formula, space group, functional, compression modulus [GPa], measured
chalcopyrite AgInSe₂, -, GGA-PBE, 45, bulk modulus = 42 GPa (chalcopyrite)
ReSnS₂Te₂, Imm2, SevenNet-l3i5 (machine-learned potential), 16, -
ordered MgGe₀.₅Si₀.₅N₂, Pc, PET-OMAD-S (machine-learned potential), 162, -
CoNiPt₂, I4/mmm, GGA-PBEsol, 253, -